Ti on a Si site at the Σ5 (310)[001] symmetric tilt grain boundary of CaF2-type NiSi2 (solute on the Si site 1.2 Å away from the interface plane, boundary area of 0.92 nm² per solute atom) was studied in r2SCAN (remark: not checked against measurements), where its impurity segregation energy with respect to a substitutional lattice site in bulk NiSi2 (negative if bound) equals -0.32 eV.